Simulation summary

r²SCAN+rVV10 with HSE06 band edges predicts that Cu_i in ordered Ga0.5Al0.5Sb (P-4m2) (an ordered alloy) (remark: a lower state may be missing) has a highest stable charge of 1 e and a lowest stable charge of 0.00 e. HISS gives Fe_Zn in cubic zinc telluride (net spin 4 μB at charge 0 and 3 μB at charge -1) (remark: such values missed their lab check) a relaxation energy (charge 0, from the geometry of charge -1) of 0.14 eV, a Huang Rhys factor (charge 0, from the geometry of charge -1) of 8.0, an effective phonon energy (charge 0, along the 0/-1 configuration coordinate) of 16 meV, a relaxation energy (charge -1, from the geometry of charge 0) of 0.14 eV, a Huang Rhys factor (charge -1, from the geometry of charge 0) of 8.1 and an effective phonon energy (charge -1, along the 0/-1 configuration coordinate) of 16 meV. rev-vdW-DF2 predicts that the elementary step H2* → 2H* on Mo(321) with an I precoverage of 6.3 × 10¹⁴ atoms/cm² (1.11 nm² cell) (remark: this method missed its lab check on clean surfaces' barriers; an adsorbed state may be short-lived; getting through the layer probably has a higher barrier; the saddle is mainly another motion than the bond's breaking) has an activation barrier from the adsorbed reactant of 0.05 eV. r²SCAN ΔSCF on r²SCAN+rVV10 geometries predicts that an N atom (in C2H6N; bonded to 2 C, and to 2 Ir of the surface) of the adsorbed product of the step Ti(NMe2)4 → Ti(NMe2)3* + NMe2* on bare Ir(111) (coverage 0.98 per nm²) (remark: not checked against measurements; the product may have lower forms) has a core-level N 1s binding-energy shift (relative to N bonded to 2 C and Ti in gaseous Ti(NMe2)4, after adding the adsorbate-free surface's work function) of 1.38 eV, an initial-state part of the N 1s shift (relative to N bonded to 2 C and Ti in gaseous Ti(NMe2)4, after adding the adsorbate-free surface's work function) of 4.09 eV and a final-state (screening) part of the N 1s shift (relative to N bonded to 2 C and Ti in gaseous Ti(NMe2)4, after adding the adsorbate-free surface's work function) of -2.71 eV.